- Ti₂Hf₃Se₈Te₂, atomically thin sheet: PBEsol work function φ 5.13 eV
- HfSc₄N₅(010) surface (space group Immm), film thickness 4.5 Å: r2SCAN+SOC work function φ 2.16 eV